We ran the study of a defect (r2SCAN, against HSE06's band edges) on Se-site Si (Si_Se) in chalcopyrite CuBSe2 and found that its defect's formation energy in mid-gap, under the growth that favours it is 2.70 eV.